With DFT-LDA, we obtain for Al5Ru in P4/mmm a theoretical band gap Eg of 0.00 eV.